First-principles data

According to r²SCAN+rVV10, the random-alloy phase of Bi₀.₂₀₈Sb₁.₇₉₂S₃ [Pnma] has a mixing energy of 0.5 meV/atom, an interaction parameter of 0.014 eV per shared site, a density of 4.80 g/cm³ and a volume above Vegard's law of 0.0 %.
At the hybrid DFT (HSE06) level, the (10-1) RbCrO₃Cl surface [P2₁/c] (top layer Cl, then a half layer of O, Cr (out of CrO), Rb (out of RbO), O (out of RbO), O (out of CrO), Cl, a half layer of O and CrO, from the bulk band edges) shows an electron affinity of 4.51 eV.
According to DD-RSH-CAM, a Li interstitial (Liᵢ) in beta-ThCl₄ (remark: further charges may be stable) has a transition level above valence band (+1/0) of 6.12 eV and a transition level below conduction band (+1/0) of 0.65 eV.
At the r²SCAN with HSE06 band edges level, a Cs-site vacancy (V_{Cs}) in Cs₃LiTi₇O₁₆ [P1] (Wyck. 1a, frac. coords. 0 0 0, most defect-favoring growth limit) (remark: further charges may be stable) shows a formation energy with Fermi level in mid gap of 0.24 eV.
According to r²SCAN+rVV10, a neutral Au vacancy in AuPS4 [P-1] (site 1h at 0.5 0.5 0.5, Au-rich) has a formation energy of 2.18 eV.
At the DFT (r2SCAN) level, the (110) surface of SrAlO(BO3) [Pccn] (ending in O over O and Al) shows an outer atoms move out from slab middle (O) of -0.46 Å.
According to r²SCAN+rVV10, electron self-trapping in BPS₄ [I222] (remark: no self-trapped carrier was found) has a trapping energy of 0.00 eV.
According to r²SCAN with HSE06 band edges, B-site Be (Be_{B}) in Mg₂(BO₃)F [Pnma] has an emission width at 300 K (electron capture at charge 0) of 0.81 eV.
At the DFT (r2SCAN) level, the (100) YPdGa₂Al₄ surface [P4/mmm] (top layer Ga₂Al₂, then YPdAl₂) shows a work function of 4.73 eV.
According to DFT (r2SCAN), the random-alloy phase of Ni₀.₇₅Pd₀.₂₅Si [Pnma] has a volume of 12.7 Å³/atom.
According to DFT (r2SCAN), the (20-1) La₄Pd₁₀In₂₁ surface [C2/m] (top layer In, then In and La) has an outer atoms move out from slab middle (In) of -0.09 Å.
According to r²SCAN with HSE06 band edges, an O-site vacancy (V_{O}) in Ba₆SrZr(BO₃)₆ [R-3] (18f (0.01, 0.26, 0.2)) has a transition level above valence band (+2/0) of 3.71 eV, a transition level below conduction band (+2/0) of 2.17 eV, a transition level above valence band (0/-1) of 5.33 eV and a transition level below conduction band (0/-1) of 0.55 eV.